compound  space group  system  theory  remark  result
BeZn<sub>3</sub>SeTe<sub>3</sub>  Cm  -  vdW-DF3-opt1  -  average electron effective mass 0.13 m₀
K3OBr  P4/mbm  (101) surface, 10.6 Å film  PBEsol  -  ionization energy 1.70 eV
AuAg<sub>4</sub> (10-11) surface  R-3m  7.4 Å film  EAM (force field)  -  γ<sub>surf</sub> 1.06 J m⁻²
FePd6In  P4/mmm  -  PBEsol+DMFT  -  largest long-lived d-shell local moment in the paramagnetic state 2.989 Bohr magnetons; instantaneous d-shell moment (maximum over sites) 3.104 Bohr magnetons
Ba<sub>2</sub>CuZn  R3m  -  HSE06  doubtful: it includes the strain energy of another functional's geometry  E<sub>f</sub> -0.12 eV per atom
Na<sub>2</sub>SnI<sub>2</sub>Cl<sub>2</sub>  Cmmm  -  PBEsol  -  mass density 3.703 g/cc; ⟨d<sub>NN</sub>⟩ 2.958 Å; a-axis length 8.322 Å; unit-cell parameter b 12.65 Å; lattice constant c 4.171 Å; average distance d<sub>avg</sub> from I to the 4 nearest atoms 3.144 Å
Ti4AlSiC2  P-6m2  -  PET-OMat-S (machine-learned potential)  -  lowest zone-center optical phonon frequency (negative if imaginary) 103.9 cm^-1
Ge<sub>3</sub>Sb<sub>2</sub>SeTe<sub>5</sub>  Cm  Va<sub>Te</sub><sup>×</sup> (site 5 of 5), 33-atom cell  rVV10  -  density of electronic states g(E) within roughly 0.4 eV on either side of the Fermi level 0.431 states/eV per atom
MgZr<sub>2</sub>Sn (100) surface  I4/mmm  8.6 Å film  r²SCAN  -  electron work function 3.82 eV
YRh<sub>4</sub>Ge<sub>2</sub> (001) surface  P4<sub>2</sub>/mnm  5.8 Å film  PBEsol  -  density of electronic states g(E) within roughly 0.2 eV on either side of the Fermi level 1.014 states/eV per atom
Cu<sub>3</sub>BiSe<sub>4</sub> (010) surface  Pmn2<sub>1</sub>  13.7 Å film  LDA  doubtful: it includes the strain energy of another functional's geometry  γ<sub>surf</sub> 0.41 J m⁻²
aluminum diboride (AlB<sub>2</sub>)  -  film with its surfaces parallel to the (11-20) planes, about 8 Å thick  HSE06  -  electron work function 4.98 eV
CaTlI<sub>3</sub>  P2<sub>1</sub>/m  two-dimensional crystal, 2 layers  HISS+SOC  -  ionization energy 6.50 eV
PtNi<sub>2</sub>CuAl<sub>4</sub>  Pmmm  Cu<sub>Al</sub><sup>×</sup>, 32-atom cell  HSE06  -  density of electronic states g(E) within roughly 0.4 eV on either side of the Fermi level 0.271 states/eV per atom
Sc4Cu3Ag3  Amm2  -  r²SCAN  -  E<sub>f</sub> -0.23 eV per atom
Ga4P3Sb  P3m1  neutral P vacancy (site 1 of 3), 32-atom cell  HSE06  doubtful  M<sub>tot</sub> per cell 0.500 Bohr magnetons; largest local magnetic moment (spin contribution) 0.129 Bohr magnetons